Simulation summary

Ni3Mn2NbP6O24 (space group P1, No. 1) | HSE | calculated Eg^dir 0.79 eV